Computed values

a C dangling bond (backed by three Si) near the interface of SiO2 on 4H-SiC(11-20), 0.9 Å into the 4H-SiC from interface 1
functional: HSE06
remark: one site in one model; shallow levels aren't counted
stable charge with the Fermi level at the VBM of 4H-SiC: 0.00 e
stable charge with the Fermi level at the CBM of 4H-SiC: -1 e

gaseous SiF3(NHtBu), name: (tert-butylamino)trifluorosilane
functional: r2SCAN-D4//ωB97X-D3(BJ)
remark: not checked against measurements
vertical ionization energy: 9.49 eV
adiabatic ionization energy: 8.92 eV

cubic SiC (3C, F-43m) doped with 4.5×10²⁰ cm⁻³ Al (0.926% of the C sites), periodic charge-neutral doping, pristine r2SCAN lattice constants, SOC not included
functional: LAK on r2SCAN geometries
remark: not checked against measurements
band velocity relative to the undoped band's (corrected for the array's band folding, valence band, at the level that one hole per dopant would reach): 0.96
spectral weight kept by the unfolded band (valence band, at the level that one hole per dopant would reach): 82 %
share of the band on Al (valence band, at the level that one hole per dopant would reach): 0.2 %
share of the band on the replaced atom before doping (valence band, at the level that one hole per dopant would reach): 0.7 %

antipolar orthorhombic (Pbca) Hf0.5Zr0.5O2 with Ti on 6.25% of the cation sites, clamped to the polar phase's (001) plane at -1% biaxial strain, in its own lowest orientation, one quasi-random Hf15Zr15Ti2O64 cell
functional: r2SCAN+rVV10
effective coordination number of O: 3.4
mean bond length of O: 2.124 Å

gas-phase dissociation Ti(OiPr)2 → Ti(OiPr) + OiPr
functional: r2SCAN-D4//ωB97X-D3(BJ)
remark: not checked against measurements; a ground state's spin is unsure
bond dissociation energy at 0 K: 4.90 eV

amorphous In-Zn oxide (In:Zn = 1:3), In atom (bonded to 5 O at 2.03 to 2.26 Å), defect-free, quenched sample 3
functional: r2SCAN with semicore states
remark: such values missed their lab check, which had only other elements; a learned potential made the glass
quadrupole coupling C_Q of ¹¹⁵In: -316 MHz

first intermediate in the aqueous cleavage of the Si-C bond of SiF3-CH3 (a cluster model of a low-k organosilicate) by NH2O⁻, 3 further explicit waters, etchant at 1 mol/L, associative path; at this point: adduct
functional: ωB97M-V/SMD//B3LYP-D4
Si-C Wiberg bond order (bond to the leaving group): 0.77
intrinsic atomic orbital charge on the central Si: 1.90 e
intrinsic atomic orbital charge on the leaving C: -0.94 e
Si-O Wiberg bond order (new bond): 0.73

amorphous InGaO_x (In/Ga = 1/2), Ga atom (with a share of the trapped electrons; neighbours O at 1.88, 1.88 and 1.92 Å; nearest metal In at 2.68 Å; 1.49 Å from the defect) at an O vacancy (charge 0; the missing O was bonded to 2 In and 2 Ga; nearest metals Ga at 1.5 Å, In at 1.9 Å, In at 2.3 Å, Ga at 2.5 Å and Ga at 3.4 Å)
functional: HSE06 on r2SCAN geometries
remark: such values missed their lab check; a learned potential made the glass; the sign means little, as η is near 1
quadrupole coupling C_Q of ⁷¹Ga: 16.5 MHz
field-gradient asymmetry η: 0.93